Simulation summary

We ran PW6B95-D3(BJ)//ωB97X-D3(BJ) on SiBr₄ + SiH₂Cl₂ → SiHCl₂SiBr₃ + HBr (silylation, gas phase) (remark: not checked against measurements) and found that its molar reaction enthalpy ΔrH at T = 298 K is 74.0 kJ mol⁻¹.
When RhCl(PF₃)₂ + SiHCl₃ → Rh(SiCl₃)(PF₃)₂ + HCl (silylation, gas phase) is calculated with r2SCAN-D4//ωB97X-D3(BJ) (remark: not checked against measurements; an atom bridges the metal and another atom in the product), the molar reaction enthalpy ΔrH at T = 298 K is 11.3 kJ mol⁻¹.
When the gas-phase oxidative addition Ru(CO)4 + H2S → RuH(SH)(CO)4 is calculated with r2SCAN-D4//ωB97X-D3(BJ) (remark: the same calculation in ωB97M-V missed its lab check on transition metals' reaction enthalpies), the molar reaction enthalpy ΔrH at T = 298 K is -113.1 kJ mol⁻¹.
When the exchange reaction RhF₆(g) + SiCl₄(g) → RhClF₅(g) + SiCl₃F(g) is calculated with r2SCAN-D4//ωB97X-D3(BJ) (remark: not checked against measurements), the molar reaction enthalpy ΔrH at T = 298 K is -82.8 kJ mol⁻¹.
When the gas-phase abstraction Mo((CH3)3CN)2(N(CH3)2)2 + H → Mo((CH3)3CN)2(CH3NCH2)(N(CH3)2) + H2 is calculated with PW6B95-D3(BJ)//ωB97X-D3(BJ) (remark: the same calculation in ωB97M-V missed its lab check on transition metals' reaction enthalpies), the molar reaction enthalpy ΔrH at T = 298 K is -71.5 kJ mol⁻¹.
We ran PBE0-D3(BJ)//ωB97X-D3(BJ) on the exchange reaction Ti(CH₃)Cl₃(g) + SiH(CH₃)₃(g) → TiHCl₃(g) + Si(CH₃)₄(g) (remark: not checked against measurements) and found that its molar reaction enthalpy ΔrH at T = 298 K is 16.4 kJ mol⁻¹.
When the gas-phase protolysis PtF6 + HBr → PtBrF5 + HF is calculated with r2SCAN-D4//ωB97X-D3(BJ) (remark: the same calculation in ωB97M-V missed its lab check on transition metals' reaction enthalpies; strong spin-orbit coupling is left out), the molar reaction enthalpy ΔrH at T = 298 K is -99.7 kJ mol⁻¹.
We ran ωB97M-V//ωB97X-D3(BJ) on the gas-phase protolysis Sc(MeCp)3 + HI → Sc(MeCp)2I + MeCpH (MeCpH: 1-methylcyclopentadiene) (remark: this method missed its lab check on transition metals' reaction enthalpies) and found that its molar reaction enthalpy ΔrH at T = 298 K is -100.8 kJ mol⁻¹, its reaction Gibbs energy ΔrG at 100 °C and 1 bar is -119.0 kJ mol⁻¹, its reaction Gibbs energy ΔrG at 200 °C and 1 bar is -123.7 kJ mol⁻¹, its reaction Gibbs energy ΔrG at 300 °C and 1 bar is -128.2 kJ mol⁻¹ and its reaction Gibbs energy ΔrG at 400 °C and 1 bar is -132.5 kJ mol⁻¹.